Computed values

amorphous multicomponent oxide with In, Ga and Zn cations in a mole ratio of 3:1:2, hydroxyl's H at interstitial H (charge +1) | r2SCAN meta-GGA (remark: such values missed their lab check, which had only other elements; a learned potential made the glass; some sites aren't minima in HSE06; some sites include a lasting rearrangement of the glass) | ²H nuclear quadrupole coupling constant C_Q (mean absolute value, 29 sites) 0.241 MHz | lower end of the range of ²H C_Q magnitudes at 29 sites 0.105 MHz | max abs(C_Q) for ²H over 29 sites 0.305 MHz | standard deviation (1σ) of the magnitude of the ²H quadrupolar coupling constant C_Q over 29 sites 0.048 MHz | mean magnitude of the ²H quadrupolar coupling constant C_Q over the 9 sites whose O is bonded to 2 In and 1 Zn 0.238 MHz